Mn₆Ba₇O₁₉ (#12) by DFT-r2SCAN → largest atomic moment 2.40 μB, magnetisation 0.00 T, lead of parallel spins over the best other order -76 meV per magnetic atom
Fe₂CaP₂ (#139) by DFT-r2SCAN → largest atomic moment 2.21 μB, magnetisation 0.00 T, size of the spin polarisation at Fermi level 0.00 %, lead of parallel spins over the best other order -62 meV per magnetic atom
Co₂TmGe₂ (#139) by DFT-r2SCAN (remark: 4f moments left out) → largest atomic moment 0.80 μB, magnetisation 0.00 T, size of the spin polarisation at Fermi level 0.00 %, lead of parallel spins over the best other order -9 meV per magnetic atom
Al₇₂CoLa₂₃ (#187) by DFT-r2SCAN (remark: the magnetic order is undecided) → largest atomic moment 2.07 μB, magnetisation 0.02 T, size of the spin polarisation at Fermi level 10 %